Compound	Symmetry	Method	Remark	net spin moment [μB/atom]
AuIr7N16	P1, no. 1	DFT (r2SCAN)	-	0.0
BiGa3Se2	I4/mmm, no. 139	r²SCAN+rVV10	-	0.0
TlTaS3	Pnma, no. 62	r²SCAN+rVV10	-	0.0
B1 CaO	-	r²SCAN+rVV10	-	0.0
Y20Si11Sb	Amm2, no. 38	DFT (r2SCAN)	-	0.0
YSBr	Pmmn, no. 59	r²SCAN+rVV10	-	0.0
Cu5Sn2S7	C2, no. 5	DFT (r2SCAN)	-	0.0
CsAlS3	P21/c, no. 14	r²SCAN+rVV10	-	0.0
InBF4	Pnma, no. 62	DFT (r2SCAN)	-	0.0
LiZr2N3	Immm, no. 71	DFT (r2SCAN)	-	0.0
Fe3Al2Ge	C2/m, no. 12	r²SCAN+rVV10	-	0.0
NaErP2S6	P-31c, no. 163	r²SCAN+rVV10	4f moments left out	0.0